DFT results

[RPBE on rescaled rev-vdW-DF2 geometries] P in place of one Cu atom in the top plane of the Cu(110) surface (remark: the same calculation in rev-vdW-DF2 missed its lab check on pure metals): ΔE_sub (P from PH3(g) − 3/2 H2(g), Cu to Cu(s)) = -0.66 eV, solute segregation energy (zero at the corresponding site 3.7 Å deep, negative where this site is more stable) = -1.04 eV
[RPBE//rev-vdW-DF2] O atom transfer from adsorbed MoOBr2 to the Si-terminated Mo5Si3(110) surface, leaving MoBr2* (remark: this method puts whole depositions too far uphill): surface reaction energy ΔE, each adsorbate in its own cell = -0.67 eV
[HSE06 on r2SCAN geometries] a-InGaZnO4 (low density, 5.53 g/cc), In atom (neighbours O at 2.06, 2.10, 2.10, 2.14, 2.20 and 2.56 Å; nearest metal Ga at 3.10 Å; 2.64 Å from the defect) at interstitial H (charge +1; as a hydroxyl; nearest metals In at 2.6 Å, In at 2.6 Å, Ga at 2.8 Å, Zn at 3.1 Å and In at 3.1 Å) (remark: such values missed their lab check, which had only other elements; a learned potential made the glass; includes a lasting rearrangement of the glass): C_Q (e²qQ/h) of ¹¹⁵In = 288 MHz, asymmetry ηQ of the quadrupole coupling tensor = 0.11
[transition-state theory on rev-vdW-DF2//r2SCAN+rVV10] amorphous SiO2 surface with an OH density of 4.1 nm⁻², tetrakis(dimethylamido)hafnium adsorbed on a full inhibitor layer of butylphosphonic acid (bound by BuPO3H2 + OH* → PC4H10O3* + H2O; 3.4 per nm²), less one molecule per cell,, 1.45 nm² cell, gas at 10 Pa (remark: not checked against measurements; one patch of a glass that a learned potential made; the slab has a lower form; with estimated vibrations): lg θeq for molecular adsorption at 250 °C, with no reactions considered = -7.3
[r2SCAN] P21/c monoclinic phase of ZrO2 with Ce dopants occupying 6.25% of cation sites, clamped to the polar phase's (001) plane at -1% biaxial strain, in its own lowest orientation, one quasi-random Zr30Ce2O64 cell (remark: not checked against measurements): calculated bandgap (counting any defect levels) = 2.6 eV
[HSE06 on r2SCAN+rVV10 geometries] layered hexagonal AlN alloyed with Lu (33.3% of the cation sublattice), flat layers imposed, clamped to the wurtzite phase's (0001) plane at +3% biaxial strain, one quasi-random Al32Lu16N48 cell (remark: this method missed its lab check): calculated bandgap (counting any defect levels) = 2.6 eV
[ωB97M-V//ωB97X-D3(BJ)] the gas-phase dissociative ionization e⁻ + VO(OMe) → V(OMe) + O⁺ + 2 e⁻ (remark: not checked against measurements): Eth (thermochemical, 0 K) = 20.15 eV
[binary-encounter-Bethe (BEB) theory on Hartree-Fock orbitals with an ωB97M-V threshold] gaseous RhHCl, name: chlorohydridorhodium (remark: not checked against measurements; Hartree-Fock's electronic state may differ from DFT's): total ionization cross section at an incident electron energy of 70 eV = 9.29 Å², total ionization cross section at an incident electron energy of 100 eV = 9.04 Å², total ionization cross section at an incident electron energy of 200 eV = 7.27 Å², total ionization cross section at an incident electron energy of 500 eV = 4.33 Å², total ionization cross section at an incident electron energy of 1000 eV = 2.64 Å²
[rev-vdW-DF2//r2SCAN+rVV10] otherwise clean Si(001)-(2×1) with rebonded SB step edges, reaction CH3* + H* → CH4(g) (recombinative desorption) at two neighbouring rebonded atoms at a step's foot (Si-CH3 and Si-H), 4.73 nm² cell (remark: r2SCAN+rVV10 missed its lab check on barriers; its electronic state is in doubt; other bonds change too; the steps were kept buckled, though a level form with spins is lower in some methods): Ea,rev (from adsorbed products) = 1.22 eV
[r2SCAN+rVV10] P21/c monoclinic phase of ZrO2 with Tm dopants at 12.5% of cation sites and charge-neutralizing O vacancies at 3.12% of sites, stress-free, one quasi-random Zr28Tm4O62 cell: average clamped static dielectric constant = 18.6, lowest eigenvalue of the clamped static dielectric tensor = 16.2, second-largest principal static permittivity at constant strain = 18.8, ε_max^S (static, largest principal value) = 20.7
[dielectric-dependent range-separated hybrid r2SCAN] W-substitutional Na in freestanding ML 2H-WS2 (remark: such values missed their lab check): transition level ε(1+/0) measured from the VBM = 0.53 eV, transition level ε(1+/0) measured down from the CBM = 2.40 eV, (+1/0) charge transition level relative to the vacuum level = -5.90 eV, transition level ε(0/1−) measured from the VBM = 1.47 eV, transition level ε(0/1−) measured down from the CBM = 1.46 eV, (0/-1) charge transition level relative to the vacuum level = -4.96 eV
[r2SCAN+rVV10] clean W(110), reaction Hf(NMe2)4 → C8H23HfN4* + H* (by C-H scission; Hf(NMe2)4 = tetrakis(dimethylamido)hafnium) at a full inhibitor layer of 1-hexyne (bound by BuCCH → C6H9* + ½ H2; 5.4 per nm²), less one molecule per cell,, 1.48 nm² cell: q_Bader of the reacting W atom at the transition state = 0.53 e, q_Bader of the reacting C atom at the transition state = 0.52 e, q_Bader of the reacting H atom at the transition state = -0.27 e